the second transition state for cleavage of the Al–Sb bond in the AlSb cluster model AlCl2(H2O)-SbH2 by OH⁻ in water (3 further explicit waters, etchant at 1 mol/L, hydrolysis; at this point: H transfer) was studied in B3LYP-D4/C-PCM, where its interatomic distance r(Al-Sb) for the bond to the departing group equals 4.449 Å and its imaginary frequency magnitude equals 1282 1/cm.